vuagnatite (CaAlSiO5H) by r2SCAN meta-GGA -> largest longitudinal e 0.11 C/m², largest longitudinal d 0.7 pC/N, largest shear d 2.6 pC/N, size of hydrostatic d 0.0 pC/N, largest longitudinal g 8.4 mV m/N, largest thickness coupling k2 0.1 %
Cd2HgSe2S [Cmc21] by r2SCAN+rVV10 -> volume 27 Å³/atom